Computed values

Compound & Space group & measured & Functional & Remark & Debye temperature derived from elastic moduli [K] \\
\hline
ordered SrMnSn0.5Ge0.5 & Imma, #74 & - & r²SCAN & not the ground state; doubtful & 270.7 \\
ordered Mg0.5Hg0.25Zn0.25Te & P-4m2, #115 & - & BEEF-vdW & - & 171.4 \\
LaPtP & P-6m2, #187 & - & PBEsol & - & 270.8 \\
VPtAl2 & P4/mmm & - & PBEsol & - & 421.7 \\
K2TiF4Cl2 & C2/m, #12 & - & SevenNet-0+D3(BJ) (machine-learned potential) & - & 241.0 \\
Ta2CoNi3 & R-3m & - & SevenNet-l3i5 (machine-learned potential) & - & 361.4 \\
CaAg2Ga & R-3m, #166 & - & HSE06 & - & 227.1 \\
Cu2CaSiSe4 & I-42m, #121 & - & PBEsol & - & 170.1 \\
ScNi4Pb & Cmmm, #65 & - & HSE06 & - & 322.7 \\
VWCN & Amm2, #38 & - & PBEsol & - & 759.5 \\
NaSr2SbO & P4/mmm, #123 & - & PBEsol & - & 326.5 \\
MgLaCuAu & R3m, #160 & - & PBEsol & - & 219.5 \\
LiSnNO & R3m, #160 & - & PBEsol & - & 407.6 \\
K2Li2PbO4 & C2/m & - & PBEsol & - & 349.2 \\
WVIr2 & P4/mmm, #123 & - & PBEsol & - & 414.8 \\
YSc6GaN8 & Cmmm & - & PBEsol & - & 773.3 \\
ordered NaIn0.5Ga0.5Te2 & I-4, #82 & - & PBEsol & - & 113.5 \\
Ca2La2CuAgP4 & Cm, #8 & - & PBEsol & - & 281.3 \\
ScAlO3 & P21/m & - & PBEsol & - & 677.0 \\
Ta3Pt4Cu & Pmmm & - & HSE06 & - & 310.3 \\
CsSeO4 & P-1, #2 & - & r²SCAN & - & 177.8 \\
wurtzite GaP & P6_3mc, #186 & GaP (sphalerite, F-43m): Debye temperature 446 K & PBEsol & - & 431.9 \\
D022 MoNi3 & - & - & r²SCAN & - & 480.5 \\
BaSeSO6 & R3, #146 & - & rVV10 & - & 130.1 \\
Ba2TiSnO6 & Amm2, #38 & - & PBEsol & - & 505.9 \\
TiPdGe & P-6m2 & - & PBEsol & - & 378.9 \\
MgCd2ZnSe4 & P3m1 & - & PBEsol & - & 205.4 \\
Zr2WTiSi4 & Pm, #6 & - & PBEsol & - & 490.4 \\
ZnHgSeTe & Cm & - & r²SCAN & - & 174.8 \\
ordered NiGa0.5Al0.5 & P4/mmm, #123 & - & r²SCAN & - & 437.4 \\
MoRu2Co & P4/mmm & - & PBEsol & - & 541.1 \\
GaAl3AsSb3 & R3m & - & PBEsol & - & 291.2 \\